First-principles data

## Cu6PtGa [P4/mmm]
RPBE results
average DOS within approximately ±0.2 eV of the Fermi level: 0.345 states/eV per atom

## Nb2CN [Pmmn], +1% uniaxial strain along [001]
PW91 results
average DOS within approximately ±0.2 eV of the Fermi level: 0.419 states/eV per atom

## LiRuCd2 [Fm-3m]
DFT-LDA results
remark: doubtful
average DOS within approximately ±0.2 eV of the Fermi level: 0.506 states/eV per atom

## HfWC [P3m1]
DFT (PBE) results
average DOS within approximately ±0.2 eV of the Fermi level: 0.327 states/eV per atom
average v_F: 2.221 10⁵ m/s

## CSi2 [P3m1]
revPBE results
average DOS within approximately ±0.2 eV of the Fermi level: 0.199 states/eV per atom

## Au4InP [F-43m], on the lattice of Au4InAs
rSCAN results
remark: doubtful
average DOS within approximately ±0.2 eV of the Fermi level: 0.388 states/eV per atom

## MoRe6Co [P-6m2]
DFT (PBEsol) results
remark: doubtful: the average over energy may be far from the value at the Fermi level itself, and can even change the other way
average DOS within approximately ±0.2 eV of the Fermi level: 0.837 states/eV per atom

## CdI2-type RhTe2, -2.4% biaxial strain in the (0001) plane
DFT (PBE) results
average DOS within approximately ±0.2 eV of the Fermi level: 0.499 states/eV per atom
average v_F: 6.691 10⁵ m/s
total energy per atom referenced to zero strain: 11.36 meV/atom
average in-plane stress (tensile positive): -3.101 GPa

## BaNaP6 [Cm], +3.38% shear strain between [001] and [010]
DFT (r2SCAN) results
average DOS within approximately ±0.2 eV of the Fermi level: 0.184 states/eV per atom
total energy per atom referenced to zero strain: 0.912 meV/atom
τ: 0.343 GPa

## HfSnSe2Te2, two-dimensional structure
DFT (PBEsol) results
average DOS within approximately ±0.2 eV of the Fermi level: 0.255 states/eV per atom

## BaRhAgAs2 [I-4m2], -3% biaxial strain in the (001) plane
SCAN results
average DOS within approximately ±0.2 eV of the Fermi level: 0.778 states/eV per atom

## Ru2Pt2GeSi3 [Pm]
rSCAN results
remark: doubtful
average DOS within approximately ±0.2 eV of the Fermi level: 0.083 states/eV per atom

## rutile-type RuO2
DFT (PBEsol) results
average DOS within approximately ±0.2 eV of the Fermi level: 0.566 states/eV per atom

## AgPb2 [P6/mmm]
DFT (PBE) results
average DOS within approximately ±0.2 eV of the Fermi level: 0.516 states/eV per atom
average v_F: 8.401 10⁵ m/s

## PtAuNi2Si2 [P3m1]
DFT (r2SCAN) results
average DOS within approximately ±0.2 eV of the Fermi level: 0.368 states/eV per atom

## C15 HfNi2
DFT-LDA results
average DOS within approximately ±0.2 eV of the Fermi level: 0.663 states/eV per atom

## Cd7Pb [P4/mmm]
DFT (PBE) results
average DOS within approximately ±0.2 eV of the Fermi level: 0.378 states/eV per atom

## hcp La, -1.2% uniaxial strain along [11-20]
DFT (PBEsol) results
average DOS within approximately ±0.2 eV of the Fermi level: 1.815 states/eV per atom
average v_F: 3.634 10⁵ m/s
total energy per atom referenced to zero strain: 0.373 meV/atom
σ (uniaxial, tension positive): -0.372 GPa

## Fe5Pt2Ni3 [P2/m], at 4 GPa
DFT (PBEsol) results
average DOS within approximately ±0.2 eV of the Fermi level: 0.653 states/eV per atom
spin polarization around the Fermi energy: -34.53 %
highest spin magnetic moment among all atomic sites: 2.637 μB

## Fe4Ni [Fmmm], -2% biaxial strain in the (001) plane
DFT-LDA results
average DOS within approximately ±0.2 eV of the Fermi level: 0.976 states/eV per atom
spin polarization around the Fermi energy: -2.73 %
highest spin magnetic moment among all atomic sites: 2.457 μB

## WReS4 [P-6m2]
PBE+D3(BJ) results
average DOS within approximately ±0.2 eV of the Fermi level: 0.598 states/eV per atom

## FeNi4 [C2/m], +1.6% uniaxial strain along [100]
DFT (PBE) results
average DOS within approximately ±0.2 eV of the Fermi level: 1.272 states/eV per atom
spin polarization around the Fermi energy: -73.73 %
highest spin magnetic moment among all atomic sites: 2.716 μB
total energy per atom referenced to zero strain: 2.370 meV/atom
σ (uniaxial, tension positive): 4.398 GPa

## NbSi4C5 [I-4m2]
BLYP results
average DOS within approximately ±0.2 eV of the Fermi level: 0.340 states/eV per atom

## SrCo2As2 [I4/mmm]
DFT (r2SCAN) results
average DOS within approximately ±0.2 eV of the Fermi level: 0.515 states/eV per atom
spin polarization around the Fermi energy: 21.12 %
highest spin magnetic moment among all atomic sites: 0.745 μB